{"compound": "3C-silicon carbide", "space_group": "F-43m", "system": "W_C center, +4 charge state, W relaxes to an interstitial-like position next to the vacated site", "method": "PBEsol (partly with r2SCAN force constants) + T-matrix", "remark": "not checked against measurements; the defect's scattering is probably a little low; a charged defect's resonance can depend on the cell's size", "lowest resonance frequency of phonon scattering from scattering phase shifts, sharp and broad resonances alike [THz]": 2.6}